Simulation summary

| crystal | symmetry | system | method | remark | surface energy σ [J/m²] |
|---|---|---|---|---|---|
| LiH(110) slab | No. 225 | t$_{film}$ = 8.5 Å | r2SCAN | - | 0.8 |
| BiSbO$_4$(010) slab | No. 65 | t$_{film}$ = 3.7 Å | PBE+D4 | doubtful: it includes the strain energy of another functional's geometry | 0.9 |